Simulation summary

1. AgAuTe4 (space group No. 13): r²SCAN+D4 (remark: the same as without the splitting, since it is a metal in r²SCAN+D4) highest zone-center phonon frequency with LO-TO splitting 172 1/cm
2. Ba3V2O8 (space group No. 166): PBEsol highest zone-center phonon frequency with LO-TO splitting 922 1/cm
3. rutile ZnF2 (space group P42/mnm): r²SCANh highest zone-center phonon frequency with LO-TO splitting 528 1/cm
4. perovskite NdGaO3: r²SCAN0 highest zone-center phonon frequency with LO-TO splitting 736 1/cm
5. bismuthinite (Bi2S3): PBE highest zone-center phonon frequency with LO-TO splitting 289 1/cm
6. V2AlC MAX phase (space group No. 194): LAK (remark: the same as without the splitting, since it is a metal in LAK) highest zone-center phonon frequency with LO-TO splitting 697 1/cm
7. eskolaite (Cr2O3): r2SCAN (remark: with HSE06's ε∞) highest zone-center phonon frequency with LO-TO splitting 747 1/cm
8. Ta4AlC3 (space group No. 194): AM05 (remark: the same as without the splitting, since it is a metal in AM05) highest zone-center phonon frequency with LO-TO splitting 729 1/cm
9. LiNiPO4 (space group Pnma): revPBE highest zone-center phonon frequency with LO-TO splitting 1093 1/cm
10. rock-salt CaSe (space group Fm-3m): r²SCAN+rVV10 highest zone-center phonon frequency with LO-TO splitting 269 1/cm, wavenumber of the LO mode at the zone centre 269 1/cm; vs expt.: zone-centre LO phonon = 220 cm⁻¹
11. alpha-KHF2 (space group No. 140): r²SCAN, harmonic highest zone-center phonon frequency with LO-TO splitting 1698 1/cm
12. KNb3O8 (space group No. 63): RPBE highest zone-center phonon frequency with LO-TO splitting 950 1/cm